{"formula": "Au₂P₂S₆", "sg": "#12", "xc": "r2SCAN+rVV10", "resistivity times mean free path along worst axis [×10⁻¹⁶ Ω m²]": 660}
{"formula": "Ca2Ni3RuSi4", "sg": "P-4m2", "xc": "r2SCAN", "resistivity times mean free path along worst axis [×10⁻¹⁶ Ω m²]": 24.1}
{"formula": "CaGdNi₂Al₄", "sg": "#38", "xc": "r2SCAN", "resistivity times mean free path along worst axis [×10⁻¹⁶ Ω m²]": 20.0, "spin polarisation of current [%]": -10}
{"formula": "BaRh₂AsP", "sg": "#107", "xc": "r2SCAN", "resistivity times mean free path along worst axis [×10⁻¹⁶ Ω m²]": 18.4}
{"formula": "HfZrPd2", "sg": "Pmc21", "xc": "r2SCAN", "resistivity times mean free path along worst axis [×10⁻¹⁶ Ω m²]": 20.4}
{"formula": "Zn₅GaAl₆", "sg": "#10", "xc": "r2SCAN", "resistivity times mean free path along worst axis [×10⁻¹⁶ Ω m²]": 7.19}
{"formula": "Y3Pd12In", "sg": "P4/mmm", "xc": "r2SCAN", "resistivity times mean free path along worst axis [×10⁻¹⁶ Ω m²]": 26.3}
{"formula": "ZrRuAl", "sg": "#63", "xc": "r2SCAN", "resistivity times mean free path along worst axis [×10⁻¹⁶ Ω m²]": 18.3}
{"formula": "La6Ag2O", "sg": "P21/c", "xc": "r2SCAN", "resistivity times mean free path along worst axis [×10⁻¹⁶ Ω m²]": 46.4}
{"formula": "UPd₂Ge₂", "sg": "#139", "xc": "r2SCAN", "resistivity times mean free path along worst axis [×10⁻¹⁶ Ω m²]": 18.8}
{"formula": "In4BiTe2", "sg": "I41/amd", "xc": "r2SCAN+rVV10", "resistivity times mean free path along worst axis [×10⁻¹⁶ Ω m²]": 27.0}
{"formula": "Y₂Ir₃AuSi₄", "sg": "#115", "xc": "r2SCAN", "resistivity times mean free path along worst axis [×10⁻¹⁶ Ω m²]": 55.8}
{"formula": "Sn₅Te₇", "sg": "#164", "xc": "r2SCAN+rVV10", "resistivity times mean free path along worst axis [×10⁻¹⁶ Ω m²]": 47.4}
{"formula": "Ti₅Sb", "sg": "#189", "xc": "r2SCAN", "resistivity times mean free path along worst axis [×10⁻¹⁶ Ω m²]": 24.8, "spin polarisation of current [%]": 11}
{"formula": "CrTeS", "sg": "#156", "xc": "r2SCAN+rVV10", "resistivity times mean free path along worst axis [×10⁻¹⁶ Ω m²]": 119, "spin polarisation of current [%]": 5}
{"formula": "YbMn₂As₂", "sg": "#164", "xc": "r2SCAN", "resistivity times mean free path along worst axis [×10⁻¹⁶ Ω m²]": 290}
{"formula": "AgAu₆Ga", "sg": "#38", "xc": "r2SCAN", "resistivity times mean free path along worst axis [×10⁻¹⁶ Ω m²]": 14.8}
{"formula": "Y₄RhCu₃", "sg": "#25", "xc": "r2SCAN", "resistivity times mean free path along worst axis [×10⁻¹⁶ Ω m²]": 44.2}
{"formula": "Ca5Mg19Si12", "sg": "P-62m", "xc": "r2SCAN", "resistivity times mean free path along worst axis [×10⁻¹⁶ Ω m²]": 321}
{"formula": "Y₂MgZn₇", "sg": "#115", "xc": "r2SCAN", "resistivity times mean free path along worst axis [×10⁻¹⁶ Ω m²]": 14.5}
{"formula": "PdAgSn₂", "sg": "#164", "xc": "r2SCAN", "resistivity times mean free path along worst axis [×10⁻¹⁶ Ω m²]": 14.9}
{"formula": "Hf₂FeCo₂", "sg": "#71", "xc": "r2SCAN", "resistivity times mean free path along worst axis [×10⁻¹⁶ Ω m²]": 21.4}
{"formula": "Sr₂Zn₆Ge₃", "sg": "#189", "xc": "r2SCAN", "resistivity times mean free path along worst axis [×10⁻¹⁶ Ω m²]": 70.8}
{"formula": "LaPt₄Al₆", "sg": "#187", "xc": "r2SCAN", "resistivity times mean free path along worst axis [×10⁻¹⁶ Ω m²]": 20.9}